Computed values

formula, symmetry, case, method, remark, result
single Cl-for-O substitution in a low-density model of amorphous InGaZnO4 at 4.75 g/cm³, -, "host O site (original neighbors: Ga 1.83 Å, Zn 2.00 Å, In 2.06 Å), Fermi level: CBM, references: 1/2 Cl2, 1/2 O2", DD-PBE0, a learned potential made the glass; not checked against measurements; one site in one model, energy required to form the defect in charge state +1 2.37 eV
alpha-quartz SiO2, P3221, "Cu on Si's site, charge +1, spin 2, about C2 symmetry, nucleus: Cu with 4 O at 1.74 to 1.99 Å, part of the defect and with the most spin", r2SCAN on HSE06 geometries, "transition-metal guests' couplings missed their lab check; a lower, rearranged state exists; much of the isotropic part may be the PAW potential's error; the orbital term is left out, and may be large", copper-63 isotropic hyperfine parameter -58.5 MHz